With GGA-PBE, we obtain for BiIn2GaO6 (R3) an average volume per atom of 13 Å³ per atom.

Calculations on GeSiN₂O (Cm, #8) with GGA-PBE yield a calculated band gap of 3.6 eV.

With vdW-DF-cx, we obtain for K3Sb (P63/mmc) (at 1.5 GPa) a wavenumber of the lowest-lying optical phonon at the Brillouin zone centre (negative if imaginary) of 41.81 cm⁻¹.

With GGA-PBEsol, we obtain for InGaN2 (P4/mmm) an elastic constant C44 of 147.1 GPa.